monoclinic Nb<sub>3</sub>AsS<sub>6</sub> (space group #11) | rev-vdW-DF2 | mean distance from the Nb site to its first shell of neighbours 2.529 Å
Nb2O5 (space group Pnma) | r²SCAN (remark: doubtful: the result may have an error that comes from the set-up or the analysis) | mean distance from the Nb site to its first shell of neighbours 1.946 Å